* Y2ZrRh3 in P-3m1, (10-10) surface, 12.2 Å film: r2SCAN+SOC mean density of states in a window of roughly ±0.2 eV centred on EF 0.565 states/eV per atom